Computed values

1. Ti3TaGa2C2 (No. 156): r2SCAN ρλ along the worst axis 28.4 ×10⁻¹⁶ Ω m²
2. K2Pu2HfSe6 (No. 12): r2SCAN+rVV10 Hf–Se nearest-neighbor distance 2.69 Å, Pu–Se nearest-neighbor distance 2.91 Å, K–Se nearest-neighbor distance 3.26 Å
3. DyRu4B4 (No. 142): r2SCAN occupation n_5d per Dy atom 2.0, mean energy of the filled dysprosium 5d states measured from the Fermi level -2.97 eV, occupation n_4d per Ru atom 7.2, mean energy of the filled ruthenium 4d states measured from the Fermi level -2.83 eV, occupation n_2p per B atom 2.4, mean energy of the filled boron 2p states measured from the Fermi level -4.24 eV
4. TaRh3Zn2 (No. 65): r2SCAN density of states at the Fermi level 0.29 per eV per atom